TaP (I4$_{1}$md), free-standing 2.85 nm thick (001) film, 20-atomic-layer slab, asymmetrically terminated, topmost layer Ta, 300 K, J ∥ lower-σ in-plane <100> axis; PBEsol on rescaled r2SCAN geometries (remark: not checked against measurements; functionals differ widely on its moments); G$_{ball}$/W: 9.75 G₀/nm; area-specific ballistic conductance G$_{bal}$/A: 0.267 ×10¹⁵ S/m²; ballistic conductance per area normalized to the bulk value: 5.23; bulk-normalized conductivity (CRTA, same τ as bulk): 3.57
a Ga vacancy near the interface of pseudomorphic Al0.25Ga0.75N on GaN(0001), 4.2 Å into the Al0.25Ga0.75N from interface 1, the Ga face, (0001), of GaN against Al0.25Ga0.75N, at a site bonded to 4 N; r2SCAN (remark: one site in one model; the same calculation in HSE06 missed its lab check); energy of the 0/-1 transition level relative to the valence-band edge of GaN: 0.94 eV; energy of the -1/-2 transition level relative to the valence-band edge of GaN: 1.31 eV; energy of the -2/-3 transition level relative to the valence-band edge of GaN: 1.69 eV
the aqueous oxidation of the Si-H bond of Si-H at a corner of a ten-atom cage cut from silicon and capped with H, as on a (111) face (a cluster model of silicon) by H2O2 with NH3, 3 further explicit waters, etchant at 1 mol/L, its parts already together, multistep oxidation; ωB97M-V/SMD//B3LYP-D4 (remark: this method missed its lab check; the change with temperature is unreliable; probably too high, as this functional overestimates saddles with a long O-O bond); Gibbs free energy barrier at 80 °C (largest rise from the reactants or any preceding minimum): 128.3 kJ/mol; log10 k (Eyring, per bond, k in s⁻¹, 80 °C, 1 M preassociated etchant): -6.1
SiH$_{3}$CH$_{2}$CHCH$_{2}$* dissociation to CH$_{2}$CHCH$_{2}$* and SiH$_{3}$* on the mixed Ni/Si termination of NiSi(010) (b < a < c setting); harmonic transition-state theory on rev-vdW-DF2 (remark: this method missed its lab check on barriers; a much lower path may exist); log10 of the rate constant of the forward reaction in s⁻¹ at 200 °C: -2.5; log10 of the rate constant of the forward reaction in s⁻¹ at 300 °C: 0.4; log10 of the rate constant of the forward reaction in s⁻¹ at 400 °C: 2.4; common logarithm of the reaction probability per molecule striking the surface from the gas at 300 °C: 0.0
amorphous indium-zinc oxide (1:3 In:Zn), O atom (bonded to 4 Zn; 3.26 Å from the defect) at an O vacancy with one H 3.0 Å away (charge -1; as H on metal; the missing O was bonded to 1 In and 3 Zn; the metals nearest to the vacant site are Zn at 1.4 Å, Zn at 1.5 Å, In at 2.1 Å, Zn at 2.5 Å and Zn at 3.2 Å); LAK on r2SCAN geometries (remark: such values missed their lab check; a learned potential made the glass; it may ionize in a larger cell; metals trap two of the electrons, and in HSE06 such forms are almost never as stable as charge +1); ¹⁷O C_Q: -1.87 MHz
monoclinic HfO2 (P21/c), interstitial Rh, charge 0, spin 1/2, about C1 symmetry; HSE06 (remark: this charge is never the stable one); total spin population on the Hf atoms: -0.03 electrons; total spin population on the O atoms: 0.23 electrons; total spin population on the Rh atoms: 0.80 electrons
otherwise clean Ge(001)-2×1, reaction PCl2* → PCl* + Cl* (decomposition of an adsorbed fragment; the group's Cl moves to a surface Ge atom that is two bonds from its site, and its P atom bonds to a surface Ge atom that is bonded to its site) at neighbouring atoms of two dimers in one row (Ge-PCl2 and Ge-Cl), 2.56 nm² cell; r2SCAN+rVV10; d_Cl-Ge (new bond, final state): 2.20 Å; d_P-Ge (new bond, final state): 2.34 Å
amorphous In-Ga-Zn-O (In:Ga:Zn = 2:1:3), O atom (bonded to 1 In, 1 Ga and 2 Zn; to 2 In, 1 Ga and 2 Zn without the defect; 2.93 Å from the defect) at an O vacancy (charge 0; the missing O was bonded to 2 In and 1 Zn; nearest metals Zn at 1.3 Å, In at 2.1 Å, In at 2.2 Å, Ga at 2.9 Å and Ga at 3.0 Å); r2SCAN (remark: not checked against measurements; a learned potential made the glass; with the core hole its sign may differ); O 1s binding energy shift without final-state effects, relative to the O average in the defect-free film: 0.10 eV; initial-state contribution to the O 1s binding energy shift, referenced to the same atom with no defect present: -0.10 eV
wurtzite GaN, complex formed by Mn at the Ga position and a native N interstitial, charge +1, spin 2, about Cs symmetry, nucleus: Ga with 4 N at 1.94 to 1.96 Å, 3.17 Å from the atom with the most spin, mean of 2 alike; PBEsol on HSE06 geometries (remark: a state with opposed spins is lower; not HSE06's ground state; the isotropic part lacks core polarization); Fermi contact term for ⁶⁹Ga: 17.6 MHz; Ga-69 dipolar hyperfine constant A$_{dip}$ (A∥ = A$_{iso}$ + 2A_dip): 1.37 MHz
clean Nb(110) surface after uptake of 1.1 Br atoms/nm², reaction 1/2 Br2(g) → Br(surface), 0.92 nm² surface cell; RPBE//r2SCAN+rVV10 (remark: r2SCAN+rVV10 missed its lab check); mean energy change of the reaction on going from zero to this coverage: -2.73 eV
SrZrO$_{3}$ (perovskite, 8 f.u. cell, 6 Hf in place of Zr), single SQS, zero stress, space group P21/m, pseudocubic axes a ≤ b ≤ c; PBEsol on r2SCAN+rVV10 geometries (remark: not checked against measurements); mean Z*$_{aa}$(Zr): 5.96 e; mean Born effective charge Z*$_{bb}$ of Zr: 5.73 e; Born effective charge along c averaged over all Zr ions: 5.84 e; mean Z*$_{aa}$(O): -2.75 e; mean Born effective charge Z*$_{bb}$ of O: -2.76 e; Born effective charge along c averaged over all O ions: -2.76 e
Bi/K co-doped perovskite BaZrO$_{3}$ (1 Bi_Ba + 1 K_Ba per 8 f.u.), lowest-energy ordering sampled, stress-free Pm structure, pseudocubic axes labeled so that a ≤ b ≤ c; PBEsol (remark: the same calculation in PBEsol on the r2SCAN+rVV10 structure missed its lab check); optical dielectric constant along the a axis: 5.03; high-frequency dielectric constant along b: 4.94; high-frequency dielectric constant along c: 4.95
(0001)-oriented wurtzite Al$_{0.86}$B$_{0.14}$N between short-circuited (110)-oriented MoSi$_{2}$ electrodes, 8 cation planes thick, ordered alloy with zigzag chains of the rarer cation, tetragonal MoSi2 strained to fit the film, abrupt single-domain model; PBEsol on r2SCAN+rVV10 geometries (remark: the same calculation in r2SCAN+rVV10 missed its lab check; an electrode reconstructed; includes any change in the interface's bonding); electron barrier change ΔΦ$_{n}$ upon polarization switching (away from the electrode minus toward it): 0.32 eV
the gas-phase reaction LaCp2H → LaCp2 + H; PBE0-D3(BJ) (remark: not checked against measurements); entropy of reaction at 298 K and 1 bar: 120 J/(mol K)
hexagonal La$_{2}$O$_{3}$ (P$\bar{3}$m1), Ti at the La position, charge 0, spin 1/2, about Cs symmetry, nucleus: Ti with 4 O at 1.91 to 2.03 Å, part of the defect and with the most spin; HSE06 (remark: transition-metal guests' couplings missed their lab check; the orbital term is left out, and may be large); A$_{dip}$(⁴⁷Ti) (A∥ = A$_{iso}$ + 2A_dip): 17.3 MHz
polar Pca2_1 Hf$_{0.5}$Zr$_{0.5}$O$_{2}$(001) slab between the (110) faces of two tungsten electrodes shorted together, 8 cation layers thick, ordered alloy, bcc W strained to match the film, abrupt single-domain model, polarization referenced to cubic fluorite, top interface with all outermost cations replaced by La and 1/2 O removed per outermost cation, polarization pointing toward that interface; PBEsol on r2SCAN+rVV10 geometries (remark: not checked against measurements); top-contact Schottky barrier for electrons minus that of the stoichiometric contact: -0.40 eV
dissociation of adsorbed Zr(C$_{2}$H$_{5}$)Cl$_{3}$ into Zr(C$_{2}$H$_{4}$)Cl$_{3}$* and H* on Al-terminated ZrAl$_{3}$(110) (D0₂₃ structure); harmonic transition-state theory on RPBE//rev-vdW-DF2 (remark: the barrier may be too low, as DFT didn't follow the whole path); log10 of the rate constant of the forward reaction in s⁻¹ at 200 °C: 7.6; log10 of the rate constant of the forward reaction in s⁻¹ at 300 °C: 8.6; log10 of the rate constant of the forward reaction in s⁻¹ at 400 °C: 9.3; log10 of the site-normalized backward rate constant in s⁻¹ at unit coverages, 300 °C: 8.2
thermal atomic layer deposition of Co on Co(0001) from CoH(PF3)4 and (CH3)2NNH2, with CoH(PF3)4 dosed first, doses: 10 Pa for 2 s then 100 Pa for 10 s, with 5 s purges; a mean-field microkinetic model on rev-vdW-DF2 (worse than guessing on published processes) (remark: this model missed its lab check; saturation is unsure, as dense layers rebuild the surface; no growth of Co, with solid C favoured; that may be false, as this functional puts deposition too far uphill; the precursor alone deposits more if its residues can form a compound); net per-cycle Co growth at 300 °C: 0.00 atoms/nm²; net per-cycle Co growth at 400 °C: 0.00 atoms/nm²
missing Ge atom close to the Al$_{2}$O$_{3}$/Ge(001) heterointerface, 0.6 Å into the Ge from interface 1, the upper (001) face of Ge against Al2O3, at a site bonded to 2 Ge + 2 O; HSE06 (remark: one site in one model; the carrier is trapped on other atoms nearby; its rebonding leaves an atom further out short of a bond); net spin moment of the cell at charge -1: 1 μ_B; R$_{min}$(Ge-Ge) across the vacancy (charge -1): 2.85 Å; maximum Hirshfeld spin moment on a single atom (Ge), charge state -1: 0.40 μ_B
SiH$_{3}$SiHSiH$_{3}$ on Si-terminated tetragonal WSi$_{2}$(112) at an initial Si adatom coverage of 14.5 × 10¹⁴ cm⁻², surface cell area 1.24 nm²; optB88-vdW//rev-vdW-DF2 (remark: the same calculation in rev-vdW-DF2 missed its lab check on clean surfaces; an adsorbed state may be short-lived; the search may have missed a lower arrangement of the layer); E$_{f}$ (vs. SiH$_{4}$(g), H$_{2}$(g)): -1.21 eV; shift in adsorption energy vs. the clean surface (positive if weaker): -0.05 eV
amorphous indium-gallium oxide (1:5 In:Ga), Ga atom (bonded to 4 O; 3.86 Å from the defect) at interstitial H (charge -1; as H on metal; nearest metals Ga at 1.5 Å, In at 2.5 Å, Ga at 2.8 Å, Ga at 2.9 Å and Ga at 3.2 Å); HSE06 on r2SCAN geometries (remark: such values missed their lab check; a learned potential made the glass; usually not the lowest form at this charge); nuclear quadrupole coupling constant C_Q of ⁷¹Ga: -22.9 MHz
[Sb(OH)$_{6}$]⁻ + H$_{4}$SiO$_{4}$ = [Sb(H$_{3}$SiO$_{4}$)(OH)$_{5}$]⁻ + H$_{2}$O (aqueous), ligand, in any protonation state: silicate; PBE0-D3(BJ)/SMD//B3LYP-D4 with no outer waters (remark: not checked against measurements, and ωB97M-V/SMD's mean absolute error on binding constants is 9.3 log units); base-10 logarithm of the equilibrium constant at 25 °C: 2.8
zircon-type ZrSiO$_{4}$, B at the Zr position; r2SCAN with HSE06 band edges (remark: the host's gap may be too narrow; the carriers probably lie mostly on the host's atoms; this method missed its lab check); (+2/+3) charge transition level above the VBM: 0.58 eV; (+2/+3) charge transition level below the CBM: 5.87 eV
OH-terminated anatase TiO$_{2}$(001) (4.7 terminal OH nm⁻²), O atom (in C2H7O3Ti; bonded to C and Ti) of the adsorbed product of the step O-Ti(OMe)3* + H2O → O-Ti(OH)(OMe)2* + MeOH (earlier: Ti(OMe)4 monomer binds at O-H and loses OMe as MeOH), θ = 0.78 nm⁻²; HSE06 ΔSCF on r2SCAN+rVV10 geometries (remark: not checked against measurements; the real surface's full reconstruction is left out; the product may have lower forms); core-level O 1s binding-energy shift (relative to O bonded to C and Ti in gaseous Ti(OMe)4): -0.09 eV
rhombohedral InSe, interstitial Cr; DD-RSH-CAM (remark: a lower state may be missing; this method missed its lab check on levels); photoluminescence linewidth at 300 K for recombination of a conduction-band electron with the defect in charge state +2: 0.23 eV
α-cristobalite SiO$_{2}$(101) slab bearing 4.9 single silanols (≡Si-OH) per square nanometer of surface, band of the O-H stretch of weakly hydrogen-bonded OH bonded to Si (one mode per cell) at the reacting site before the step O-SiMe3* + SiH2(NEt2)2 → O-SiH2(NEt2)* + SiMe3(NEt2) (earlier: SiMe3(NMe2) binds at O-H and loses NMe2 as HNMe2), cell area 1.6 nm²; rev-vdW-DF2 (remark: such values missed their lab check in r2SCAN+rVV10); harmonic normal-mode frequency: 3535 cm-1
amorphous In-Ga-Zn-O (In:Ga:Zn = 2:3:1), Ga atom (bonded to 5 O; 3.53 Å from the defect) at an O vacancy holding one H (charge -1; as H on metal; the missing O was bonded to 1 In, 2 Ga and 1 Zn; nearest metals In at 1.6 Å, Ga at 2.0 Å, Ga at 2.1 Å, Zn at 2.7 Å and Ga at 3.5 Å); r2SCAN (remark: not checked against measurements; a learned potential made the glass; it may ionize in a larger cell; metals trap two of the electrons, and in HSE06 such forms are almost never as stable as charge +1; without the cell's charged background, about 0.2 eV higher per unit of positive charge; with the core hole its sign may differ); Ga 1s binding energy shift without final-state effects, relative to the Ga average in the defect-free film: -0.06 eV; initial-state contribution to the Ga 1s binding energy shift, referenced to the same atom with no defect present: -0.27 eV
Si (Fd$\bar{3}$m), Se on Si's site at the perfect screw dislocation, Burgers vector 1/2⟨110⟩, line along ⟨110⟩, core structure: glide set, reconstructed with a double period, one defect per 15.4 Å of line; HSE06 on r2SCAN geometries (remark: the same calculation in r2SCAN missed its lab check; the clean core has a lower form, which was corrected for); defect–dislocation binding energy at E$_{F}$ = E$_{V}$ + 0.22 eV, positive for attraction: 0.71 eV; defect–dislocation binding energy at E$_{F}$ = E$_{V}$ + 0.95 eV, positive for attraction: 1.35 eV
gaseous AlMe3(thf), name: trimethyl(tetrahydrofuran)aluminium; binary-encounter-Bethe (BEB) theory on G0W0 levels//ωB97X-D3(BJ) (remark: this method missed its lab check); total electron ionization (EI) cross-section maximum: 25.9 Å²
O vacancy near the amorphous La$_{2}$O$_{3}$/amorphous SiO$_{2}$ interface, 5.9 Å into the amorphous SiO2 from interface 1, total charge 0, reaction: Si-Si + HF → Si-F + H-Si; RPBE (remark: one path at one site in one model; an end point may not be fully relaxed; not checked against measurements); energy of the reaction-path starting point relative to the neutral site and HF at infinite separation: 0.08 eV; transition-state energy relative to the isolated neutral site and gas-phase HF: 1.05 eV; final-state energy relative to the isolated neutral site and gas-phase HF: -1.49 eV
single Sb atom adsorbed on clean AlN(10$\bar{1}$0); r2SCAN+rVV10; shortest interatomic distance to N at the equilibrium adsorption site (lowest in energy): 2.19 Å; adatom height at the lowest-energy site, relative to the outermost atom of the clean surface: 1.95 Å; net Bader charge at the lowest-energy adsorption site: -0.12 e; abs(μ$_{spin}$) on the adatom (Hirshfeld, lowest site): 0.79 μ_B
cubic BAs (F$\bar{4}$3m), vanadium at the B position, spin-polarized, total moment 2 μB at charge state 0 and 3 μB at charge state -1, not the lowest-energy structure but a metastable one at charge state -1; DD-r2SCAN (remark: such values missed their lab check); vertical photoionization energy for electron emission from charge state -1: 0.46 eV; E$_{em}$^vert (h⁺ capture, initial q = -1): 1.42 eV; vertical photoionisation energy for hole release from charge state 0: 1.87 eV